Computed values

Cu2MgSbS4 in I-42m; r²SCAN; Cu 3d PDOS per atom integrated over occupied states 9.7; DOS-weighted average of E − EF over occupied Cu 3d states -2.24 eV; Sb 5s PDOS per atom integrated over occupied states 1.8; DOS-weighted average of E − EF over occupied Sb 5s states -9.57 eV; Sb 5p PDOS per atom integrated over occupied states 2.4; S 3p PDOS per atom integrated over occupied states 4.9
C13H8BrI2NO in P-1; r2SCAN+rVV10; C 2p PDOS per atom integrated over occupied states 2.6; DOS-weighted average of E − E_VBM over occupied C 2p states -5.16 eV; H 1s PDOS per atom integrated over occupied states 0.6; DOS-weighted average of E − E_VBM over occupied H 1s states -6.39 eV; O 2p PDOS per atom integrated over occupied states 4.6; DOS-weighted average of E − E_VBM over occupied O 2p states -5.10 eV
Tl2CaMnCl6 in R-3; r2SCAN+U+rVV10; Tl 6s PDOS per atom integrated over occupied states 2.0; DOS-weighted average of E − E_VBM over occupied Tl 6s states -2.97 eV; Tl 6p PDOS per atom integrated over occupied states 0.7; Mn 3d PDOS per atom integrated over occupied states 5.2; DOS-weighted average of E − E_VBM over occupied Mn 3d states -2.41 eV; Cl 3p PDOS per atom integrated over occupied states 5.6
YIrAl5 in P4/mmm; r²SCAN; Y 4d PDOS per atom integrated over occupied states 2.6; DOS-weighted average of E − EF over occupied Y 4d states -2.67 eV; Ir 5d PDOS per atom integrated over occupied states 8.2; DOS-weighted average of E − EF over occupied Ir 5d states -3.79 eV; Al 3p PDOS per atom integrated over occupied states 2.0; DOS-weighted average of E − EF over occupied Al 3p states -3.61 eV
YAgZn2 in Cmcm; r²SCAN; Y 4d PDOS per atom integrated over occupied states 2.5; DOS-weighted average of E − EF over occupied Y 4d states -2.04 eV; Ag 4d PDOS per atom integrated over occupied states 9.8; DOS-weighted average of E − EF over occupied Ag 4d states -5.28 eV; Zn 3d PDOS per atom integrated over occupied states 10; DOS-weighted average of E − EF over occupied Zn 3d states -7.37 eV
La2Pd3Si3 in Pmmn; r²SCAN; La 5d PDOS per atom integrated over occupied states 2.1; DOS-weighted average of E − EF over occupied La 5d states -2.52 eV; La 4f PDOS per atom integrated over occupied states 0.2; DOS-weighted average of E − EF over occupied La 4f states -2.00 eV; Pd 4d PDOS per atom integrated over occupied states 9.2; DOS-weighted average of E − EF over occupied Pd 4d states -3.73 eV
Ba4Re2O9(BO3) in Cm; r²SCAN; Ba 5p PDOS per atom integrated over occupied states 5.9; DOS-weighted average of E − E_VBM over occupied Ba 5p states -12.76 eV; Re 5d PDOS per atom integrated over occupied states 3.9; DOS-weighted average of E − E_VBM over occupied Re 5d states -6.83 eV; B 2p PDOS per atom integrated over occupied states 1.0; DOS-weighted average of E − E_VBM over occupied B 2p states -5.74 eV
Ba2Ag2In in P4/mbm; r²SCAN; Ba 5p PDOS per atom integrated over occupied states 6.0; DOS-weighted average of E − EF over occupied Ba 5p states -14.07 eV; Ag 4d PDOS per atom integrated over occupied states 9.9; DOS-weighted average of E − EF over occupied Ag 4d states -4.98 eV; In 5s PDOS per atom integrated over occupied states 1.7; DOS-weighted average of E − EF over occupied In 5s states -4.96 eV
Rb3Ca2Cl2F5 in I4/mmm; r²SCAN; Rb 4p PDOS per atom integrated over occupied states 6.0; DOS-weighted average of E − E_VBM over occupied Rb 4p states -8.17 eV; Cl 3p PDOS per atom integrated over occupied states 5.8; DOS-weighted average of E − E_VBM over occupied Cl 3p states -0.43 eV; F 2p PDOS per atom integrated over occupied states 5.8; DOS-weighted average of E − E_VBM over occupied F 2p states -2.10 eV
Cr(SO4)2 in P1; r2SCAN+U; Cr 3d PDOS per atom integrated over occupied states 4.0; DOS-weighted average of E − E_VBM over occupied Cr 3d states -3.11 eV; S 3p PDOS per atom integrated over occupied states 1.2; DOS-weighted average of E − E_VBM over occupied S 3p states -6.39 eV; O 2p PDOS per atom integrated over occupied states 4.8; DOS-weighted average of E − E_VBM over occupied O 2p states -3.29 eV
Na17Al5O16 in Cm; r²SCAN; Al 3p PDOS per atom integrated over occupied states 0.8; DOS-weighted average of E − E_VBM over occupied Al 3p states -2.59 eV; O 2p PDOS per atom integrated over occupied states 5.3; DOS-weighted average of E − E_VBM over occupied O 2p states -1.48 eV
Bi2O2Se in I4/mmm; r²SCAN; Bi 6s PDOS per atom integrated over occupied states 1.8; DOS-weighted average of E − E_VBM over occupied Bi 6s states -9.47 eV; Bi 6p PDOS per atom integrated over occupied states 1.5; DOS-weighted average of E − E_VBM over occupied Bi 6p states -4.22 eV; O 2p PDOS per atom integrated over occupied states 4.9; DOS-weighted average of E − E_VBM over occupied O 2p states -3.88 eV
ZnGaAlS4 in I-4; r²SCAN; Zn 3d PDOS per atom integrated over occupied states 10; DOS-weighted average of E − E_VBM over occupied Zn 3d states -5.88 eV; Ga 4s PDOS per atom integrated over occupied states 0.9; DOS-weighted average of E − E_VBM over occupied Ga 4s states -7.37 eV; Ga 4p PDOS per atom integrated over occupied states 1.7; Al 3p PDOS per atom integrated over occupied states 1.6
Y6Zn2Ga in Immm; r²SCAN; Ga 4p PDOS per atom integrated over occupied states 2.7; DOS-weighted average of E − EF over occupied Ga 4p states -1.66 eV
FeNi6Pd in P4/mmm; r²SCAN; Fe 3d PDOS per atom integrated over occupied states 6.6; DOS-weighted average of E − EF over occupied Fe 3d states -3.56 eV; Ni 3d PDOS per atom integrated over occupied states 8.8; DOS-weighted average of E − EF over occupied Ni 3d states -2.22 eV; Pd 4d PDOS per atom integrated over occupied states 9.4; DOS-weighted average of E − EF over occupied Pd 4d states -3.58 eV
Rb2BaSnSb2 in Pmc21; r2SCAN+rVV10; Rb 4p PDOS per atom integrated over occupied states 6.0; DOS-weighted average of E − E_VBM over occupied Rb 4p states -12.73 eV; Ba 5p PDOS per atom integrated over occupied states 6.0; DOS-weighted average of E − E_VBM over occupied Ba 5p states -13.75 eV; Sn 5s PDOS per atom integrated over occupied states 1.7; DOS-weighted average of E − E_VBM over occupied Sn 5s states -7.03 eV
Nb5Mo4Ni in P4/mmm; r²SCAN; Nb 4d PDOS per atom integrated over occupied states 4.2; DOS-weighted average of E − EF over occupied Nb 4d states -2.27 eV; Mo 4d PDOS per atom integrated over occupied states 5.3; DOS-weighted average of E − EF over occupied Mo 4d states -2.10 eV; Ni 3d PDOS per atom integrated over occupied states 8.7; DOS-weighted average of E − EF over occupied Ni 3d states -2.47 eV
PdCu14As in Amm2; r²SCAN; Pd 4d PDOS per atom integrated over occupied states 9.4; DOS-weighted average of E − EF over occupied Pd 4d states -3.58 eV; Cu 3d PDOS per atom integrated over occupied states 9.8; DOS-weighted average of E − EF over occupied Cu 3d states -2.99 eV; As 4s PDOS per atom integrated over occupied states 1.7; DOS-weighted average of E − EF over occupied As 4s states -11.82 eV
Bi2MnFeO6 in P1; r2SCAN+U; Fe 3d PDOS per atom integrated over occupied states 5.7; DOS-weighted average of E − E_VBM over occupied Fe 3d states -6.12 eV; O 2p PDOS per atom integrated over occupied states 5.1; DOS-weighted average of E − E_VBM over occupied O 2p states -3.21 eV
C12H16Te2 in P21; r2SCAN+rVV10; C 2p PDOS per atom integrated over occupied states 3.2; DOS-weighted average of E − E_VBM over occupied C 2p states -5.38 eV; H 1s PDOS per atom integrated over occupied states 0.7; DOS-weighted average of E − E_VBM over occupied H 1s states -5.79 eV; Te 5s PDOS per atom integrated over occupied states 1.8; DOS-weighted average of E − E_VBM over occupied Te 5s states -10.25 eV
CuNi2Se4 in Cmmm; r²SCAN; Cu 3d PDOS per atom integrated over occupied states 9.6; DOS-weighted average of E − EF over occupied Cu 3d states -2.81 eV; Ni 3d PDOS per atom integrated over occupied states 8.6; DOS-weighted average of E − EF over occupied Ni 3d states -2.67 eV; Se 4p PDOS per atom integrated over occupied states 4.5; DOS-weighted average of E − EF over occupied Se 4p states -3.82 eV
Sc5Ga2As2 in Cmce; r²SCAN; As 4s PDOS per atom integrated over occupied states 1.6; DOS-weighted average of E − EF over occupied As 4s states -11.37 eV; As 4p PDOS per atom integrated over occupied states 4.1; DOS-weighted average of E − EF over occupied As 4p states -3.34 eV
Sc5Si3 in I4/mcm; r²SCAN; Sc 3d PDOS per atom integrated over occupied states 1.9; DOS-weighted average of E − EF over occupied Sc 3d states -1.65 eV; Si 3p PDOS per atom integrated over occupied states 3.4; DOS-weighted average of E − EF over occupied Si 3p states -2.65 eV
SrNiAgGe in P4/nmm; r²SCAN; Ni 3d PDOS per atom integrated over occupied states 8.9; DOS-weighted average of E − EF over occupied Ni 3d states -2.20 eV; Ag 4d PDOS per atom integrated over occupied states 9.9; DOS-weighted average of E − EF over occupied Ag 4d states -4.78 eV; Ge 4s PDOS per atom integrated over occupied states 1.6; DOS-weighted average of E − EF over occupied Ge 4s states -8.90 eV